compound; symmetry; system; method; result; experiment
CdMgO3Zn; Imm2, #44; uniaxial [100] strain of -1.5%; DFT (PBE); cell volume per atom 14 Å^3/atom; -
wurtzite gallium nitride; P6_3mc, #186; -; SCAN; enthalpy of formation -0.6 eV atom⁻¹; formation enthalpy -37.7 kcal/mol (N2 equilibrium pressure)